First-principles data

PET-OMAD-S (machine-learned potential) gives hexagonal MoN (P63/mmc) (+1.2% biaxial strain in the (10-10) plane) (remark: without LO-TO splitting) a highest zone-center phonon of 611 cm-1.